Crystal; Symmetry; Case; Theory; Remark; Formation energy relative to the most stable C site in the extreme Zr-rich limit, where a native defect has zero formation energy [eV]; Formation energy relative to the most stable C site in the extreme Si-rich limit, where a native defect has zero formation energy [eV]; Relative formation energy of C (most stable site = 0) at chemical potentials midway between the two limits [eV]
ZrSi2; Cmcm, No. 63; interstitial C next to a vacant Zr site (C_i–Va_Zr); PBEsol; not checked against measurements; 4.27; 0.00; 1.53